Calculated properties

hexagonal LiCdGa intermetallic in P63/mmc
functional: r2SCAN
bandwidth of hyperbolic dispersion: 0.00 eV
metric chroma (C*): 1
lightness L*: 86
a*: -1
CIELAB yellow-blue coordinate b*: -1
minimum plasma energy over polarizations: 5.90 eV

RaOs2B2 in I4/mmm
functional: r²SCAN+rVV10
bandwidth of hyperbolic dispersion: 0.73 eV
metric chroma (C*): 1
lightness L*: 65
a*: 0.00
CIELAB yellow-blue coordinate b*: 1
minimum plasma energy over polarizations: 0.93 eV

rhombohedral Ca2ISi2 in R-3m
functional: r²SCAN+rVV10
bandwidth of hyperbolic dispersion: 1.25 eV
metric chroma (C*): 17
lightness L*: 68
a*: 15
CIELAB yellow-blue coordinate b*: 9
minimum plasma energy over polarizations: 1.10 eV

rhombohedral magnesium platinum zinc germanide (Mg7Pt8Zn2Ge8) in R3m
functional: r2SCAN
bandwidth of hyperbolic dispersion: 0.00 eV
metric chroma (C*): 24
lightness L*: 81
a*: 5
CIELAB yellow-blue coordinate b*: 24
minimum plasma energy over polarizations: 4.43 eV

tetragonal BaRhInSn2 intermetallic in I4mm
functional: r2SCAN
bandwidth of hyperbolic dispersion: 0.00 eV
metric chroma (C*): 12
lightness L*: 72
a*: 11
CIELAB yellow-blue coordinate b*: 0.00
minimum plasma energy over polarizations: 3.97 eV

rhombohedral nickel sulfide (NiS) in R3m
functional: r2SCAN
bandwidth of hyperbolic dispersion: 0.00 eV
metric chroma (C*): 5
lightness L*: 80
a*: 0.00
CIELAB yellow-blue coordinate b*: 5
minimum plasma energy over polarizations: 1.88 eV

tetragonal calcium copper germanide (CaCu2Ge2) in I4/mmm
functional: r2SCAN
bandwidth of hyperbolic dispersion: 0.00 eV
lightness L*: 67
CIELAB yellow-blue coordinate b*: -5
minimum plasma energy over polarizations: 5.47 eV
quasi-static Q_LSPR (−ε1/ε2) at 555 nm: 0.00
optical reflectance for 555 nm light: 36 %

trigonal lithium copper antimonide (Li11Cu7Sb2) in P-3m1
functional: r2SCAN
bandwidth of hyperbolic dispersion: 0.25 eV
metric chroma (C*): 13
lightness L*: 73
a*: -2
CIELAB yellow-blue coordinate b*: 13
minimum plasma energy over polarizations: 1.37 eV

tetragonal thorium bismuth telluride (ThBi4Te) in P4/nmm
functional: r2SCAN
bandwidth of hyperbolic dispersion: 0.53 eV
metric chroma (C*): 7
lightness L*: 87
a*: 1
CIELAB yellow-blue coordinate b*: 7
minimum plasma energy over polarizations: 2.08 eV

LiPt3B in P-62m
functional: r2SCAN
bandwidth of hyperbolic dispersion: 0.00 eV
metric chroma (C*): 2
lightness L*: 79
a*: 2
CIELAB yellow-blue coordinate b*: -1
minimum plasma energy over polarizations: 3.71 eV

SrCu2Sn2 in C2/m
functional: r2SCAN
bandwidth of hyperbolic dispersion: 0.00 eV
metric chroma (C*): 1
lightness L*: 75
a*: 0.00
CIELAB yellow-blue coordinate b*: 1
minimum plasma energy over polarizations: 4.15 eV

monoclinic BaTl4 intermetallic in C2/m
functional: r2SCAN
bandwidth of hyperbolic dispersion: 0.00 eV
metric chroma (C*): 1
lightness L*: 85
a*: 0.00
CIELAB yellow-blue coordinate b*: -1
minimum plasma energy over polarizations: 2.75 eV